Simulation summary

PBEsol gives VPt3 (Pm-3m) (-3% uniaxial strain along [001]) (remark: without LO-TO splitting) a highest zone-center phonon frequency of 197 cm⁻¹.